cubic diamond (carbon), Mo on a lattice site (MoC), charge +1, spin 1/2, about C2v symmetry, nucleus: Mo with 12 C at 1.85 to 2.57 Å, part of the defect and with the most spin by HSE06 (remark: transition-metal guests' couplings missed their lab check; the orbital term is left out, and may be large) → isotropic hyperfine coupling constant a_iso of ⁹⁵Mo 58.1 MHz, molybdenum-95 axial hyperfine coupling b (A∥ = a + 2b) 29.0 MHz